Computed values

P6₃mc phase of ZnO with 1.39% of its zinc atoms replaced by tantalum (5.9×10²⁰ cm⁻³), periodic array of neutral dopants, at the undoped r2SCAN lattice, site symmetry 3m, no spin-orbit coupling / r2SCAN meta-GGA (remark: not checked against measurements; another form is close in energy, and other methods may prefer it) / center of gravity of the tantalum d level in the conduction band referenced to the valence band maximum 3.85 eV / lower edge of the resonant Ta d level in the CB with respect to the VBM 3.46 eV / energy above the valence band edge of the top of the Ta d level in the conduction band 4.20 eV / Ta d-level occupancy (level in the CB) 0.0 % / fraction of the conduction-band Ta d level localized on Ta 37 %